Calculated properties

MnPdSb4 in P2/m, (101) surface, ending in Sb over Sb and MnPd by r2SCAN => surface energy per unit area 0.8 J/m²
Ti5NbO12 in C2/m by r2SCAN => Js 0.057 T, spin polarization at EF 75 %
SnTe3O8 in Ia-3, Sb on Te's site by HSE06 => transition level ε(+/0) measured from the VBM 1.33 eV, transition level ε(+/0) measured down from the CBM 3.32 eV, transition level ε(0/-) measured from the VBM 1.53 eV, transition level ε(0/-) measured down from the CBM 3.12 eV
β-Gd2Mo3O12(201) surface in P-42_1m, terminated by O (out of 3 O), with O, O, Gd, 2 O (out of 3 O) and O beneath by r2SCAN => surface energy per unit area 0.5 J/m²
Sr2AlGeP in P2_1/m, Mg-on-Al substitution (MgAl), in the growth that favours it most by r2SCAN+rVV10 with HSE06 band edges => ΔEf(q = 0) with the Fermi energy at the VBM 1.10 eV, ΔEf(q = -1) with the Fermi energy at the VBM 1.11 eV
Sr3P14 in P2_1/c, O-on-P substitution (OP), site 4e at 0.25 0.0 0.68, in the growth that favours it most by r2SCAN with HSE06 band edges => ΔEf(q = +1) with the Fermi energy at the VBM 1.12 eV, ΔEf(q = 0) with the Fermi energy at the VBM 2.65 eV, ΔEf(q = -1) with the Fermi energy at the VBM 4.21 eV, ΔEf(q = -2) with the Fermi energy at the VBM 6.18 eV, ΔEf(q = -3) with the Fermi energy at the VBM 8.46 eV
hcp Fe(0001) surface in P6_3/mmc, Fe-terminated, with Fe beneath by r2SCAN => mean of the two principal surface stresses (tension positive) 0.6 N/m
α-MoSi2 in I4/mmm, dilute Rh solute by r2SCAN (remark: it replaces Mo) => solution energy referenced to the solute chemical potential at saturation 1.55 eV, ΔV -0.7 Å³ per solute atom